First-principles data

Formula, Symmetry, System, Method, Remark, Structural energy difference relative to the Pnma form [meV per atom]
cubic ZrO2, Fm-3m, -, RPA@r²SCAN, -, -30.04
TlAgTe, P-6m2, -, vdW-DF3-opt2, doubtful: it includes the strain energy of another functional's geometry, 41.26
CaH2, Fm-3m, -, RPA@r²SCAN, -, 14.99
fluorite-type SnO2, -, -, RPA@r²SCAN, -, 107.2
WP, P63/mmc, starting from the wurtzite structure, HSE06 hybrid DFT, doubtful: it includes the strain energy of another functional's geometry, 768.8
YScO3, Imma, -, r²SCAN+D3(BJ), -, 69.90
Ca2SiO4, C2/c, -, WC, doubtful: it includes the strain energy of another functional's geometry, 51.77
PdHfSi, C2/m, -, SCAN, doubtful: it includes the strain energy of another functional's geometry, 94.00